Computed values

Calculations on AcAgH3 in Pm-3m, #221 with r²SCAN yield a largest local moment of 0.15 μ_B, a magnetization of 0.12 T and a magnitude of the spin polarisation P at the Fermi energy of 18 %.